{"formula": "YSc₂N₃", "sg": "P4/nmm", "xc": "HSE06", "calculated band gap Eg [eV]": 0.98}
{"formula": "PdNi7GeSi7", "sg": "Pm", "case": "neutral Si vacancy (site 4 of 7), 32-atom cell", "xc": "r²SCAN", "mean density of states in a window of roughly ±0.4 eV centred on EF [states/eV per atom]": 0.292}
{"formula": "Hf₃Ta₂NbC₆", "sg": "P-1", "case": "neutral antisite niobium on the hafnium sublattice (NbHf) (site 1 of 2), 24-atom host supercell, chemical potentials taken from the elemental phases", "xc": "MS-B86bl", "remark": "doubtful: it includes the strain energy of another functional's geometry", "E_form [eV]": 1.00}
{"formula": "(010)-oriented AgGaSTe surface", "sg": "Cc", "case": "4.2 Å thick layer", "xc": "HISS", "ionization potential (IP) [eV]": 6.54}